Computed values

[evGW0@r2SCAN] GeInS₃ (C2/m): theoretical min. direct gap = 2.357 eV
[vdW-DF3-opt2] AsFO (P2₁), P1 before optimization: theoretical min. direct gap = 4.232 eV
[DSH+SOC] Cl₂Hg₇O₃ (Pbcm), biaxial ε∥ = -1%, (001) plane: theoretical min. direct gap = 2.235 eV
[r2SCAN meta-GGA] Cu2Ga2S3Te (C2): theoretical min. direct gap = 0.977 eV
[DFT (PBEsol)] SeZn (P6₃mc), [11-20] axis strained by -2.4%, remaining dimensions unchanged: theoretical min. direct gap = 1.245 eV [expt.: unstrained SeZn (F-43m): band gap 2.58 eV (298 K, direct)]
[r2SCAN0] AsS2 (C2): theoretical min. direct gap = 4.001 eV
[HSE06 hybrid DFT] wurtzite BeO (P6₃mc), [1-100] axis strained by -3.6%, remaining dimensions unchanged: theoretical min. direct gap = 9.886 eV, mh* (harmonic average over directions) = 1.045 m_e, E_strained − E_unstrained = 13.73 meV atom⁻¹, uniaxial stress (tension positive) = -17.89 GPa [expt.: unstrained BeO (P63mc): band gap 10.5 eV (300 K, average over anisotropy)]
[DD-r2SCANH] BiCl₆InLi₂ (R-3): theoretical min. direct gap = 4.889 eV
[EV93] As₃Ga₄Na₄P (P1): theoretical min. direct gap = 0.887 eV
[HSE06 hybrid DFT] GaLiNaS₄Sb (P2/m), constrained to the NaLiScSbS₄ lattice: theoretical min. direct gap = 1.704 eV, mh* (harmonic average over directions) = 0.573 m_e
[HSE06+D3(BJ)] Bi₄S₄Si₃Sn (P1): theoretical min. direct gap = 1.073 eV
[HSE06 hybrid DFT] CsPdO6Br (P312), +2.25% biaxial strain in the (11-20) plane, other dimensions held: theoretical min. direct gap = 3.103 eV, E_strained − E_unstrained = 5.803 meV atom⁻¹, mean in-plane stress σ∥ (positive = tensile) = 2.725 GPa